Calculated properties

Formula	Symmetry	Functional	Result
MgV3O8	C2/c	r2SCAN+U	Mg-site V_zz 1.79 ×10²¹ V/m²; magnesium electric field gradient (EFG) asymmetry parameter 0.67; magnitude of the Mg quadrupole coupling constant 8.63 MHz; highest NQR transition frequency for Mg 2.41 MHz
CuAsTeO6	P-31c	r2SCAN+U	Cu-site V_zz -1.85 ×10²¹ V/m²; copper electric field gradient (EFG) asymmetry parameter 0.00; magnitude of the Cu quadrupole coupling constant 9.85 MHz; highest NQR transition frequency for Cu 4.92 MHz; As-site V_zz 2.12 ×10²¹ V/m²; arsenic electric field gradient (EFG) asymmetry parameter 0.00
tetragonal HgF	I4/mmm, tetragonal	r2SCAN+rVV10	F-site V_zz 7.06 ×10²¹ V/m²; fluorine electric field gradient (EFG) asymmetry parameter 0.00
rhombohedral Ce4Fe3B6	R-3m, rhombohedral	r²SCAN	B-site V_zz 0.52 ×10²¹ V/m²; boron electric field gradient (EFG) asymmetry parameter 0.11; magnitude of the B quadrupole coupling constant 0.514 MHz; highest NQR transition frequency for B 0.258 MHz
hexagonal CaIn3	P63/mmc, hexagonal	r²SCAN	Ca-site V_zz 0.45 ×10²¹ V/m²; calcium electric field gradient (EFG) asymmetry parameter 0.00; magnitude of the Ca quadrupole coupling constant 0.448 MHz; highest NQR transition frequency for Ca 0.096 MHz; In-site V_zz 4.03 ×10²¹ V/m²; indium electric field gradient (EFG) asymmetry parameter 0.25
tetragonal Sc12PdIn3	P4/mmm, tetragonal	r²SCAN	Pd-site V_zz 6.74 ×10²¹ V/m²; palladium electric field gradient (EFG) asymmetry parameter 0.00; magnitude of the Pd quadrupole coupling constant 108 MHz; highest NQR transition frequency for Pd 32.3 MHz
LiAg2YBr6	R-3	r2SCAN+rVV10	Li-site V_zz 0.009 ×10²¹ V/m²; lithium electric field gradient (EFG) asymmetry parameter 0.00; magnitude of the Li quadrupole coupling constant 0.0084 MHz; highest NQR transition frequency for Li 0.0042 MHz; Ag-site V_zz 1.12 ×10²¹ V/m²; silver electric field gradient (EFG) asymmetry parameter 0.00
orthorhombic Mn3SiN	Cmcm, orthorhombic	r²SCAN	Si-site V_zz 3.26 ×10²¹ V/m²; silicon electric field gradient (EFG) asymmetry parameter 0.02; N-site V_zz 0.56 ×10²¹ V/m²; nitrogen electric field gradient (EFG) asymmetry parameter 0.93; magnitude of the N quadrupole coupling constant 0.279 MHz; highest NQR transition frequency for N 0.274 MHz